Simulation summary

Crystal	Symmetry	Method	Bulk modulus [GPa]
BrCa4HN2	#166	PET-OMat-S+D3(BJ) (machine-learned potential)	55
Fe2Mn4Ni3Pt	#99	MACE-MPA-0 (machine-learned potential)	137
CS2	#15	r²SCAN+D3(BJ)	6
HgLiRbSe2	#119	PBEsol	25
MgHg2Te3	Cc	PBEsol	40
CsKMgPb	#40	r2SCAN	12
Cd5STe5Zn	#156	Stillinger-Weber (force field)	47
Bi4Hf2Pd4Ti	#6	PET-OMAD-S (machine-learned potential)	78
Be3CdS4	#215	PET-OMat-S (machine-learned potential)	80
O6V3Zr	#148	MACE-MPA-0 (machine-learned potential)	123
CaTl2I4	C2/m	PBEsol	12
B4Fe3Mn	#15	MACE-MPA-0 (machine-learned potential)	220